Simulation summary

We ran r²SCAN on Pd12In3Pb [Im-3m] and found that its energy of mixing from Pd3In and Pd3Pb in the Pm-3m structure is 4.507 meV/atom.